Simulation summary

O_P in cubic GaP (charge +1, no free-carrier scattering) was studied in r2SCAN + T-matrix and Boltzmann transport (remark: this method missed its lab check on dopants that give free carriers; the defect's scattering is probably a little low), where its phonon thermal conductivity at room temperature and a defect density of 1 × 10¹⁷ cm⁻³ equals 102 W/m-K, its k_L (300 K, defect conc. 1e18 cm⁻³) equals 91.9 W/m-K, its κ_lat(300 K) at a defect concentration of 1×10¹⁹ cm⁻³ equals 66.4 W/m-K, its 300 K lattice thermal conductivity at a defect density of 1E20 cm-3 equals 33.9 W/m-K and its lattice thermal conductivity at room temperature for a defect concentration of 1 × 10²¹ cm⁻³ equals 13.1 W/m-K.
The O_i-H_i associate in monoclinic InGaZnO4 (P2/m) (Ga and Zn ordered in rows, charge 0, spin 1/2, about C1 symmetry) was studied in PBEsol on HSE06 geometries (remark: this charge is never the stable one), where its total spin-up minus spin-down population of the Ga atoms equals 0.00 electrons, its total spin-up minus spin-down population of the H atoms equals 0.01 electrons, its total spin-up minus spin-down population of the In atoms equals 0.00 electrons, its total spin-up minus spin-down population of the O atoms equals 0.95 electrons and its total spin-up minus spin-down population of the Zn atoms equals 0.04 electrons.
the Sc–Nb pair (neutral atoms, isolated) (lowest electronic state found, spin-unrestricted) was studied in scalar-relativistic CCSD(T) (remark: unlike r2SCAN's), where its net number of unpaired spins at a separation of 0.4 Å equals 2, its net number of unpaired spins at a separation of 0.45 Å equals 0.00, its net number of unpaired spins at a separation of 1.2 Å equals 2, its net number of unpaired spins at a separation of 1.3 Å equals 2, its net number of unpaired spins at a separation of 1.4 Å equals 2 and its net number of unpaired spins at a separation of 1.5 Å equals 2.
Within HSE06 + one-dimensional multiphonon theory, interstitial Si in beta-Si3N4 (P63/m) (net spin 1 μB at charge -1 and 0 μB at charge -2) (remark: other routes probably dominate; depends on where the coupling is taken; such values missed their lab check badly, and real capture can be far faster) is found to have an electron capture cross section by direct multiphonon emission at room temperature for the defect in charge state -1 of 2.4e-20 cm², an electron capture cross section by direct multiphonon emission at 150 K for the defect in charge state -1 of 3.4e-21 cm², an electron capture cross section by direct multiphonon emission at 450 K for the defect in charge state -1 of 5.8e-20 cm², a direct multiphonon electron capture coefficient at room temperature for the defect in charge state -1 of 3.3e-13 cm³/s and an activation energy of the electron capture cross-section near 300 K, charge state -1 of 0.06 eV.
Within transition-state theory on r2SCAN+rVV10, the reaction GaCl3(g) + NH2* → NH(GaCl2)* + HCl(g) (exchange with a surface group; the two bonds swap partners) at a surface Ga atom on H-passivated GaN(0001), except at the reaction site (H on three top atoms in four, a neighbouring Ga bears H, 1.05 nm² cell) (remark: not checked against measurements; the products lie above the transition state; the surface rearranged as it relaxed) is found to have a log10 of the surface reaction rate constant in s⁻¹, starting from the adsorbed state, at 700 °C of 4.9, a log10 of the surface reaction rate constant in s⁻¹, starting from the adsorbed state, at 900 °C of 6.3 and a log10 of the surface reaction rate constant in s⁻¹, starting from the adsorbed state, at 1100 °C of 7.3.
Within r2SCAN+rVV10//rev-vdW-DF2, Al(CH3)F2(ads) → Al(CH3)F(ads) + F(ads) on the Mo(321) surface (remark: this method puts whole depositions too far uphill) is found to have a reaction energy E_rxn, non-interacting separate adsorbates of -0.27 eV.
Within r2SCAN+rVV10, a T-phase (P4mm) PbTiO3 (001) layer between two grounded Rh (001) contacts (17 cation planes thick, ending in TiO2, fcc Rh strained to fit the film, abrupt single-domain model) (remark: not checked against measurements; carriers spilled into the film in r2SCAN+rVV10, so barriers and fields reflect a pinned band edge, not the interface) is found to have a P_z(E = 0) of the mid-film structure of 74.5 μC/cm² and an electric displacement field at the center of the film of 72.6 μC/cm².
Within LAK, A15 Nb3Si (r2SCAN structure) (remark: the lattice has imaginary phonons at 295 K in one or more functionals) is found to have a product of bulk resistivity and electron mean free path, ρ₀λ, for constant mean free path of 9.35 ×10⁻¹⁶ Ω m².
An O atom (neighbours Ga at 1.84 Å (which has 4 O), In at 2.20 Å (6 O), In at 2.32 Å (6 O), In at 2.40 Å (5 O)) in non-crystalline In–Ga–Zn oxide with [In]:[Ga]:[Zn] = 2:2:1 (defect-free, quenched sample 3, 1 eV broadening, energy scale calibrated to ZnO's measured peak) was studied in r2SCAN with a full core hole (remark: not checked against measurements; a learned potential made the glass), where its O K-edge absorption cross section at the 1st of 3 peaks equals 1.12 Mb, its absolute height of the 2nd of 3 peaks in the oxygen K-edge absorption spectrum equals 1.07 Mb and its O K-edge absorption cross section at the 3rd of 3 peaks equals 0.32 Mb.
A free-standing (110) nanofilm (thickness 1.9 nm) of cubic RuAl (Pm-3m) (9 atomic layers) was studied in DFT-r2SCAN (remark: magnetic here, unlike the bulk, perhaps spuriously), where its relaxed interlayer distance between layers 1 and 2 from the top equals 2.092 Å, its relaxed interlayer distance between layers 2 and 3 from the top equals 2.100 Å and its relaxed interlayer distance between layers 3 and 4 from the top equals 2.109 Å.
Within PBEsol (partly with r2SCAN force constants) + T-matrix and Boltzmann transport, Pd_Al in 2H-AlN (neutral, 3 unpaired electrons, 1e20 defects/cm³, averaged over directions) (remark: the same calculation in r2SCAN missed its lab check; leaves out scattering by the defect's spin or reorientation) is found to have a lattice thermal conductivity (T = 300 K, boundary mean free path Λ_b = 20 nm) of 28.1 W/m-K, a lattice thermal conductivity (T = 300 K, boundary mean free path Λ_b = 100 nm) of 57.6 W/m-K and a lattice thermal conductivity (T = 300 K, boundary mean free path Λ_b = 1000 nm) of 87.3 W/m-K.
Within ωB97M-V//ωB97X-D3(BJ), the gas-phase dissociation As(iPr)Cl2 → As(iPr)Cl + Cl (remark: not checked against measurements) is found to have a bond dissociation energy at 0 K of 3.34 eV.
the gas-phase dissociative ionization e⁻ + CoCp(CO)2 → CoCp(CO) + CO⁺ + 2 e⁻ was studied in r2SCAN-D4//ωB97X-D3(BJ) (remark: not checked against measurements; the double hybrid and the other functionals disagree), where its E_th (thermochemical, 0 K) equals 15.79 eV.
Within r2SCAN on r2SCAN+rVV10 geometries, an In atom (bonded to 3 C, and to O of the surface) of intact adsorbed InMe3 on amorphous HfO2 with a surface OH density of 6.7 nm⁻² (coverage 0.84 per nm²) (remark: one small patch, and a learned potential made the glass) is found to have a ground-state q_Bader(In) of 1.26 e, a Q_Bader of In (final state, incl. core-hole charge) of 1.62 e and a number of electrons gained by the adsorbate on core-hole formation from Bader analysis, which overestimates the charge transfer of 0.14.
CH3NH2(ads) → CH2NH2(ads) + H(ads) on the Ru(0001) surface was studied in rev-vdW-DF2 (remark: this method missed its lab check), where its activation energy from the adsorbed reactant equals 0.70 eV and its apparent activation barrier, referenced to the gas-phase reactant equals -0.68 eV.
Within ωB97M-V//ωB97X-D3(BJ), gaseous Sb(NMe2)3 (name: tris(dimethylamido)antimony) is found to have a N 2p component of the MO emptied upon vertical ionization of 77 %, a H 1s component of the MO emptied upon vertical ionization of 18 % and an RMS radius of the vertically ionized orbital of 2.3 Å.